crystal	space group	functional	result
ZrSi₂C₃	Pmm2	PBEsol	formation energy -0.01 eV per atom
Sr₃VPO₈	R3m	r2SCAN+D3(BJ)-ATM	lowest optical phonon at the zone centre (negative if imaginary) -60.30 cm⁻¹; mean electronic relative permittivity 3.308; long-wavelength refractive index (mean over directions) 1.819; birefringence (extraordinary less ordinary index) 0.007